TaCu intermetallic [P4/nmm, tetragonal], (001) slab, film thickness 15.1 Å by HSE03 => calculated energy gap 0.0 eV